First-principles data

Q: What does PBEsol ΔSCF on r2SCAN+rVV10 geometries give for a Cl atom (bonded to 3 Mo of the surface) of the adsorbed product of the step BCl3 → BCl2* + Cl* on pristine molybdenum (110) substrate (coverage 0.89 per nm²) (remark: its lab check passed, but had no case like this; the product may have lower forms)?
A: The chlorine 2p3/2 electron binding energy below the Fermi level after calibration against a single experimental peak is 199.47 eV.

Q: What does r2SCAN ΔSCF on r2SCAN+rVV10 geometries give for a Cl atom (bonded to Si of the surface; Cl-surface Si 2.18 Å) of reacted GeCl4 (split into Cl3Ge (on Ni and Si) and Cl (on Si)) on pristine NiSi(010) in the Pnma setting with b as the smallest lattice parameter (coverage 0.89 per nm²) (remark: its lab check passed, but had no case like this; the thin slab distorts; the surface is metastable, as it has a lower form; other products may be lower)?
A: The chlorine 2p3/2 electron binding energy below the Fermi level after calibration against a single experimental peak is 199.06 eV.

Q: What does PBEsol ΔSCF on r2SCAN+rVV10 geometries give for a Cl atom (bonded to Hf, and to Al of the surface; one of 2 alike) of intact adsorbed HfCl4 on AlN(0001) surface with three F atoms per four surface Al atoms (coverage 1.00 per nm²) (remark: its lab check passed, but had no case like this; the slab has an unscreened polarization field; the slab's own field lowers the top's lines by roughly 0.55 eV against the substrate's; a bond of the surface opens)?
A: The Cl 2p3/2 BE (vs. E_vac of the adsorbate-free surface, one-point calibration to experiment) is 205.62 eV.

Task: estimate the PBEsol ΔSCF on r2SCAN+rVV10 geometries result for a Cl atom (in C2H6ClSi; bonded to Si, and to Ru of the surface) of reacted SiMe2Cl2 (split into C2H6ClSi (on Ru) and Cl (on Ru)) on bare Ru(0001) (coverage 0.99 per nm²) (remark: its lab check passed, but had no case like this; other products may be lower).
Answer: chlorine 2p3/2 electron binding energy below the Fermi level after calibration against a single experimental peak 198.98 eV

Q: What does HSE06 ΔSCF on r2SCAN+rVV10 geometries give for a Cl atom (bonded to 3 F, and to O of the surface) of intact adsorbed ClF3 on amorphous HfO2 with 6.7 OH per nm² (coverage 0.84 per nm²) (remark: its lab check passed, but had no case like this; one small patch, and a learned potential made the glass; at best metastable, as a reacted form is lower; less sure, as electrons probably drifted into a level that the hole pulls down)?
A: The Cl 2p3/2 BE (vs. E_vac of the adsorbate-free surface, one-point calibration to experiment) is 208.68 eV.

Q: What does HSE06 ΔSCF on r2SCAN+rVV10 geometries give for a Cl atom (bonded to Si of the surface) of reacted SiCl4 (split into Cl3Si (on O) and Cl (on Si)) on amorphous SiO2 with 4.1 Si-CH3 per nm² (coverage 0.69 per nm²) (remark: its lab check passed, but had no case like this; one small patch, and a learned potential made the glass; other products may be lower)?
A: The Cl 2p3/2 BE (vs. E_vac of the adsorbate-free surface, one-point calibration to experiment) is 205.20 eV.

Task: estimate the r2SCAN ΔSCF on r2SCAN+rVV10 geometries result for a Cl atom (in CH3Cl2Si; bonded to Si) of reacted SiMeCl3 (split into CH3Cl2Si (on Ir and O) and Cl (on Ir)) on Ir(111), with a quarter layer of O in fcc hollows (2×2) (coverage 0.98 per nm²) (remark: its lab check passed, but had no case like this; other products may be lower).
Answer: chlorine 2p3/2 electron binding energy below the Fermi level after calibration against a single experimental peak 199.32 eV

Task: estimate the HSE06 ΔSCF on r2SCAN+rVV10 geometries result for a Cl atom (bonded to Si of the surface; one of 2 alike) of reacted SOCl2 (split into OS (on Si) and 2 × Cl (on Si)) on bare Si(100), with buckled dimers (p(2×2)) (coverage 0.85 per nm²) (remark: its lab check passed, but had no case like this; other products may be lower).
Answer: Cl 2p3/2 BE (vs. E_vac of the adsorbate-free surface, one-point calibration to experiment) 203.87 eV

Q: What does PBEsol ΔSCF on r2SCAN+rVV10 geometries give for a Cl atom (bonded to Ga of the surface) of reacted SiH2Cl2 (split into ClH2Si (on O and Zn) and Cl (on Ga)) on bare amorphous InGaZnO4 substrate (coverage 0.86 per nm²) (remark: its lab check passed, but had no case like this; one small patch, and a learned potential made the glass; other products may be lower)?
A: The Cl 2p3/2 BE (vs. E_vac of the adsorbate-free surface, one-point calibration to experiment) is 204.67 eV.

Task: estimate the PBEsol ΔSCF on r2SCAN+rVV10 geometries result for a Cl atom (bonded to Si; accepting 2 H bonds from O; one of 2 alike) of intact adsorbed Si2Cl6 on (0001)-oriented α-Al2O3 with its surface hydroxylated to 15.3 bridging OH per nm² (coverage 0.73 per nm²) (remark: its lab check passed, but had no case like this; partly dissociated, with a bond stretched by over 18%; a bond of the surface opens).
Answer: Cl 2p3/2 BE (vs. E_vac of the adsorbate-free surface, one-point calibration to experiment) 202.28 eV

Task: estimate the r2SCAN ΔSCF on r2SCAN+rVV10 geometries result for a Cl atom (in Cl3MoO; bonded to Mo, and to Co of the surface; one of 2 alike) of the adsorbed product of the step MoOCl4 → MoOCl3* + Cl* on pristine cobalt (0001) substrate (coverage 1.19 per nm²) (remark: its lab check passed, but had no case like this; the product may have lower forms).
Answer: chlorine 2p3/2 electron binding energy below the Fermi level after calibration against a single experimental peak 198.46 eV

Task: estimate the HSE06 ΔSCF on r2SCAN+rVV10 geometries result for a Cl atom (in BCl2; bonded to B) of reacted BCl3 (split into BCl2 (on N and Si) and Cl (on Si)) on clean β-Si3N4(0001) surface (coverage 0.67 per nm²) (remark: its lab check passed, but had no case like this; the surface is metastable, as it has a lower form; other products may be lower).
Answer: Cl 2p3/2 BE (vs. E_vac of the adsorbate-free surface, one-point calibration to experiment) 206.32 eV